DFT results

The (10-10) surface of ThCs2I6 (P-3m1) (21.7 Å thick) was studied in HSE06, where its calculated minimum direct energy gap equals 4.134 eV.
Within r2SCAN, HfTlS2F (P21/m) is found to have a calculated minimum direct energy gap of 1.713 eV.
Within LDA, a sheet of Sb4S3Te3 (P2/m) (1 layer) (remark: doubtful: the gap is so narrow that the bands may be crossed or inverted) is found to have a calculated minimum direct energy gap of 0.321 eV.
A (010) film of ZnBaP (≈12-Å-thick layer with the outermost Zn substituted by Cd, indices in the ordered crystal's lattice basis) was studied in r2SCAN, where its calculated minimum direct energy gap equals 0.538 eV.
A sheet of Bi2STeI2 (Pm) (thickness of 3 layers) was studied in GW (G0W0 from PBEsol), where its calculated minimum direct energy gap equals 1.827 eV.
The (1 1 0) surface of IrKCs2F6 (Fm-3m) (12.8 Å thick) was studied in r2SCAN+SOC, where its calculated minimum direct energy gap equals 2.341 eV.
Within HSE06, ZnCsAs (P-6m2) is found to have a calculated minimum direct energy gap of 1.056 eV and a directionally averaged hole effective mass (harmonic mean) of 0.199 mₑ.
The (0 1 0) surface of CuAgBa2 (P21/m) (4.6 Å thick) was studied in HSE06 (remark: doubtful), where its calculated minimum direct energy gap equals 0.386 eV.